| Crystal | System | Theory | Remark | Result |
|---|---|---|---|---|
| gas-phase formation of Ti(SiCl3)Br3 and SiBrCl3 from TiBr4 and Si2Cl6 by silylation | - | PBE0-D3(BJ)//ωB97X-D3(BJ) | not checked against measurements | reaction enthalpy at 298 K 73.9 kJ/mol |
| the gas-phase reaction CH3C(CH3)NC(CH3)O → CH3C(CH3)NCO + CH3 | - | r²SCAN+rVV10//PBE0-D3(BJ) | - | reaction enthalpy at 298 K 266.1 kJ/mol |
| gas-phase formation of ZrHCl3 and SiCl(CH3)3 from ZrCl4 and SiH(CH3)3 via ligand exchange | - | PW6B95-D3(BJ)//ωB97X-D3(BJ) | not checked against measurements | reaction enthalpy at 298 K 87.5 kJ/mol |
| gas-phase reaction W(NEtMe)5 → WH(NEtMe)4 + MeN=CHMe | - | PBE0-D3(BJ) | not checked against measurements | reaction enthalpy at 298 K 110.9 kJ/mol; reaction entropy at 298 K and 1 bar 204 J/(mol K) |
| gas-phase reaction Ta(OEt)5 → Ta(OH)(OEt)4 + C2H4 | - | CCSD(T)//PBE0-D3(BJ) | not checked against measurements | reaction enthalpy at 298 K 61.4 kJ/mol |
| the gas-phase addition RuO4 + H2 → RuH(O)3(OH) | - | r²SCAN-D4//ωB97X-D3(BJ) | not checked against measurements; a species has a lower, rearranged form | reaction enthalpy at 298 K 63.2 kJ/mol |
| gas-phase reaction Al(iPr)Cl2 → AlHCl2 + propene | - | PBE0-D3(BJ) | not checked against measurements | reaction enthalpy at 298 K 122.0 kJ/mol; reaction entropy at 298 K and 1 bar 156 J/(mol K) |
| gas-phase formation of Ti(SiHCl2)Br3 and HBr from TiBr4 and SiH2Cl2 by silylation | - | ωB97M-V//ωB97X-D3(BJ) | not checked against measurements | reaction enthalpy at 298 K 144.9 kJ/mol; Gibbs energy of reaction at 100 °C and 1 bar 146.0 kJ/mol; Gibbs energy of reaction at 200 °C and 1 bar 147.2 kJ/mol; Gibbs energy of reaction at 300 °C and 1 bar 148.4 kJ/mol; Gibbs energy of reaction at 400 °C and 1 bar 149.6 kJ/mol |
| the gas-phase protolysis NbF5 + CH3OH → Nb(CH3O)F4 + HF | - | PW6B95-D3(BJ)//ωB97X-D3(BJ) | the same calculation in ωB97M-V missed its lab check on transition metals' reaction enthalpies | reaction enthalpy at 298 K 0.3 kJ/mol |
| the gas-phase reaction Al(acac)3 + HF → AlF(acac)2 + Hacac | acac: acetylacetonato | PBE0-D3(BJ) | not checked against measurements | reaction enthalpy at 298 K 13.6 kJ/mol; reaction entropy at 298 K and 1 bar 73 J/(mol K) |
| gas-phase reaction GaCl2(OMe) → GaHCl2 + HCHO | - | ωB97M(2)//PBE0-D3(BJ) | not checked against measurements | reaction enthalpy at 298 K 127.1 kJ/mol |
| the gas-phase protolysis HfF4 + CH3OH → Hf(CH3O)F3 + HF | - | PBE0-D3(BJ)//ωB97X-D3(BJ) | the same calculation in ωB97M-V missed its lab check on transition metals' reaction enthalpies | reaction enthalpy at 298 K 28.5 kJ/mol |
| gas-phase reaction RuCp2 + Si(OH)4 → Ru(OSi(OH)3)Cp + CpH | second reactant: a molecular model of a silanol, in a model with no Si-H; surface modeled: silica | PW6B95-D3(BJ)//ωB97X-D3(BJ) | not checked against measurements; the new group bends back onto the metal, which a surface may not allow | reaction enthalpy at 298 K 231.8 kJ/mol |
| gas-phase reaction SiCl3OCH3 → SiHCl3 + HCHO | - | CCSD(T)//PBE0-D3(BJ) | - | reaction enthalpy at 298 K 197.0 kJ/mol |
| the gas-phase reaction Al(N(CH3)2)2(EtCp) → Al(cyclo[C(CHCH3)CHCHCHCH])(N(CH3)2) + HN(CH3)2 | - | r²SCAN+rVV10//PBE0-D3(BJ) | not checked against measurements | reaction enthalpy at 298 K 231.8 kJ/mol |
| the gas-phase reaction HfCl4 + Si(O)(OSiH3)2 → Hf(OSiCl(OSiH3)2)Cl3 | second reactant: a molecular model of a silanone, which is an Si=O; surface modeled: silica | r²SCAN-D4//ωB97X-D3(BJ) | not checked against measurements | reaction enthalpy at 298 K -287.2 kJ/mol |
| gas-phase reaction CoH(PF3)4 → Co(PF3)4 + H | - | r²SCAN-D4//PBE0-D3(BJ) | not checked against measurements | reaction enthalpy at 298 K 301.0 kJ/mol |
| reaction of RhCl(PF3)2 with HI to form RhI(PF3)2 and HCl in the gas phase | - | ωB97M-V//ωB97X-D3(BJ) | this method missed its lab check on transition metals' reaction enthalpies | reaction enthalpy at 298 K -32.2 kJ/mol; Gibbs energy of reaction at 100 °C and 1 bar -29.4 kJ/mol; Gibbs energy of reaction at 200 °C and 1 bar -28.5 kJ/mol; Gibbs energy of reaction at 300 °C and 1 bar -27.7 kJ/mol; Gibbs energy of reaction at 400 °C and 1 bar -26.8 kJ/mol |
| gas-phase reaction AsI3 + H2O → AsI2(OH) + HI | - | r²SCAN-D4//PBE0-D3(BJ) | not checked against measurements | reaction enthalpy at 298 K 47.0 kJ/mol |
| gas-phase reaction Ir(thd)(CO)2 + NH3 → Ir(NH2)(CO)2 + Hthd | thd: 2,2,6,6-tetramethyl-3,5-heptanedionato | CCSD(T)//PBE0-D3(BJ) | not checked against measurements | reaction enthalpy at 298 K 140.3 kJ/mol |
| gas-phase reaction cyclo[CH2CHCHCH2CHCHCHCH] → cyclo[CH2CHCHCHCHCHCHCH] + H | - | rev-vdW-DF2//PBE0-D3(BJ) | - | reaction enthalpy at 298 K 290.3 kJ/mol |
| gas-phase reaction SeH2 + H2O → SeH(OH) + H2 | - | r²SCAN-D4//PBE0-D3(BJ) | not checked against measurements | reaction enthalpy at 298 K 125.2 kJ/mol |
| gas-phase reaction Hf(OEt)4 + H2S → Hf(OEt)3(SH) + EtOH | - | ωB97M(2)//PBE0-D3(BJ) | not checked against measurements | reaction enthalpy at 298 K 33.2 kJ/mol |
| gas-phase reaction Al(CH3CH(CH2)CH3)3 → Al(CH3CH(CH2)CH3)2(CH3) + CH3CHCH2 | - | rev-vdW-DF2//PBE0-D3(BJ) | not checked against measurements | reaction enthalpy at 298 K 75.8 kJ/mol |